compound & case & functional & work function Φ [eV] \\
\hline
Heusler Co$_{2}$TaAl & (111) facet, outermost layer Co, subsurface Ta & r2SCAN & 4.27 \\